Computed values

According to r2SCAN, Y₂Pd₃GaSi₄ (P4̄m2, no. 115) has a CIELAB lightness L* of 75, an a* (CIELAB colour) of 0.00, a CIE 1976 b* coordinate of 1 and a C*ab of 1.
At the r2SCAN level, Sr2Au4Ga3Bi (P-4m2) shows a CIELAB lightness L* of 82, an a* (CIELAB colour) of -1, a CIE 1976 b* coordinate of 8 and a C*ab of 8.